Calculated properties

| compound | symmetry | theory | result |
|---|---|---|---|
| B2 ZrRu | - | DFT-r2SCAN | bare plasma frequency ωpl 4.85 eV; rms band velocity at the Fermi level 8.11 ×10⁵ m/s; bulk resistivity × electron mean free path 17.4 ×10⁻¹⁶ Ω m² |
| Sb2 Se1 | #10 | r2SCAN+rVV10 | bare plasma frequency ωpl 6.91 eV; rms band velocity at the Fermi level 12.1 ×10⁵ m/s; bulk resistivity × electron mean free path 12.9 ×10⁻¹⁶ Ω m²; smallest intraband plasma frequency 6.28 eV; largest principal value of ωp 7.21 eV; resistivity–mean free path product along the best axis 11.8 ×10⁻¹⁶ Ω m² |
| Mn1 Rh1 Zn1 | #8 | DFT-r2SCAN | bare plasma frequency ωpl 4.15 eV; rms band velocity at the Fermi level 5.13 ×10⁵ m/s; bulk resistivity × electron mean free path 15.2 ×10⁻¹⁶ Ω m²; smallest intraband plasma frequency 2.53 eV; largest principal value of ωp 4.81 eV; resistivity–mean free path product along the best axis 11.1 ×10⁻¹⁶ Ω m² |
| Ge2 La6 Sn1 Te3 | #12 | r2SCAN+rVV10 | bare plasma frequency ωpl 1.07 eV; rms band velocity at the Fermi level 3.71 ×10⁵ m/s; bulk resistivity × electron mean free path 171 ×10⁻¹⁶ Ω m²; smallest intraband plasma frequency 1.00 eV; largest principal value of ωp 1.17 eV; resistivity–mean free path product along the best axis 152 ×10⁻¹⁶ Ω m² |